DFT results

| Compound | Space group | Functional | Formation energy [eV/atom] |
|---|---|---|---|
| Al₂As₄BIn | Pm, #6 | LDA | -0.1 |